DFT results

At the r²SCAN level, Co2 In1 Ti2(100) surface (space group P4/mbm) (film 10.5 angstroms in thickness) shows a theoretical band gap of 0.00 eV.
At the HSE level, Sr2Ca2MgZn3 (space group Fmmm) shows a theoretical band gap of 0.00 eV.
According to DFT-LDA, Ag1 Al2 Cu1 Se4 (space group I-42m) has a theoretical band gap of 0.50 eV.
At the GGA-PBEsol level, Co1 Fe2 Ni2(0001) surface (space group R-3m) (film 10.1 angstroms in thickness) shows a theoretical band gap of 0.00 eV.